compound & symmetry & functional & electron-phonon resistivity at 300 K [μΩ cm] \\
\hline
AsGaNi & F$\bar{4}$3m, #216 & GGA-PBEsol & 15 \\